Calculated properties

Compound, Case, Method, Remark, Result
"bare cubic TaN(100), distorted", "reaction Ru(dmpd)2 → C14H21Ru* + H* (by C-H scission, on the surface's metal atoms; Ru(dmpd)2 = bis(2,4-dimethylpentadienyl)ruthenium), 1.54 nm² cell", r2SCAN+rVV10, this method missed its lab check on barriers; its electronic state is in doubt; other bonds change too; the ideal slab's distortion is peculiar to this cell, TS energy relative to separated reactants -4.37 eV
"AlN(0001), with NH2 on three in four of the top Al atoms and NH3 on the rest", "reaction NH2* + butanal → N=C4H8* + H2O, 1.00 nm² cell", HSE06-D3(BJ)//r2SCAN+rVV10, r2SCAN+rVV10 missed its lab check on barriers; a higher saddle may lie on the way; a lower path may exist; other bonds change too; the polar slab has an unscreened field, TS energy relative to separated reactants 1.56 eV
bare Mo(110), "reaction AlMe3 → AlMe2* + Me* (AlMe3 = trimethylaluminium), 1.12 nm² cell", RPBE//r2SCAN+rVV10, r2SCAN+rVV10 missed its lab check on barriers; a lower path may exist, TS energy relative to separated reactants -0.63 eV
pristine (100) surface of TiN, "reaction [C2H3O2]* + HfCl4 → Cl* + [C2H3O2]HfCl3* at a full inhibitor layer of acetic acid (bound by AcOH → C2H3O2* + ½ H2; 5.6 per nm²), 1.78 nm² cell", optB88-vdW//r2SCAN+rVV10, "not checked against measurements; from a constrained structure, not a true saddle", TS energy relative to separated reactants 0.87 eV; activation energy Ea referenced to the adsorbed state 1.36 eV
methylated a-SiO2 (SiOCH model) with 2.8 Si-CH3 and 1.4 OH per nm², "reaction O-H* + Ta(NMe2)5 → O-Ta(NMe2)4* + HNMe2 (Ta(NMe2)5 = pentakis(dimethylamido)tantalum) at a full inhibitor layer of acetic acid (bound by AcOH + OH* → C2H3O2* + H2O; 0.7 per nm²), 1.45 nm² cell", rev-vdW-DF2//r2SCAN+rVV10, not checked against measurements; one patch of a glass that a learned potential made; the slab may have a lower form, "TS energy relative to separated reactants 0.31 eV; activation energy Ea referenced to the adsorbed state 0.88 eV; ΔETS = ETS(with inhibitor) − ETS(without inhibitor), best site on each surface 1.11 eV; energy change of reaction from isolated reactants to adsorbed products -0.84 eV; reaction energy from the separated reactants to the separated products -0.68 eV"
Si28B6P4O75 model of BPSG with three B and two P for every 14 Si, "reaction B-O + H2 → B-H + H-O of one molecule with one B-O bond, at one 1.35 Å bond picked as typical, with the attacked B bonded to 3 O, and the leaving O to 1 B and 1 Si at an angle of 142° to the bond", PBE0-D3(BJ) on r2SCAN+rVV10 geometries, "barely checked against measurements; the glass is a bond-switching model; probably about 0.2 eV too low, to judge by coupled cluster on molecules", transition-state energy relative to the gas-phase molecule and pristine glass 2.02 eV; reaction barrier measured from the molecule's most stable state beside the bond 2.14 eV
hydrogenated amorphous silicon carbonitride (SiCN:H) with 39% H (modelled as Si36N22C28H54), "reaction Si-N + H2S → Si-SH + H-N of one molecule with one Si-N bond, at one 1.81 Å bond picked as typical, with the attacked Si bonded to 1 H, 1 N and 2 C, and the leaving N to 3 Si at angles of 109° and 123° to the bond", PBE0-D3(BJ) on r2SCAN+rVV10 geometries, "barely checked against measurements; the glass is a bond-switching model; probably about 0.2 eV too low, to judge by coupled cluster on molecules; includes a lasting rearrangement of the glass", transition-state energy relative to the gas-phase molecule and pristine glass 1.09 eV
amorphous Al2O3 with 7.2 OH per nm², "reaction Mo(CO)6 → Mo(CO)5* + CO at a full inhibitor layer of bis(dimethylamino)dimethylsilane (bound by SiMe2(NMe2)2 + H* → SiC4H12N* + C2H7N; 1.8 per nm²), less one molecule per cell,, 1.11 nm² cell", r2SCAN+rVV10, not checked against measurements; an unconfirmed saddle; one patch of a glass that a learned potential made; the slab has a lower form, TS energy relative to separated reactants 0.28 eV; activation energy Ea referenced to the adsorbed state 1.07 eV